Simulation summary

compound, system, method, remark, ⁶⁷Zn quadrupole coupling C_Q (eQV_zz/h) [MHz]
"InGaZnO4 (amorphous, low density, 4.75 g/cm³)", "Zn atom (bonded to 4 O; 3.37 Å from the defect) at interstitial H (charge -1; as H on metal; nearest metals Ga at 1.6 Å, Zn at 2.4 Å, Ga at 3.3 Å, Zn at 3.4 Å and Zn at 3.5 Å)", HSE06 on r2SCAN geometries, such values missed their lab check; a learned potential made the glass; usually not the lowest form at this charge, -25.5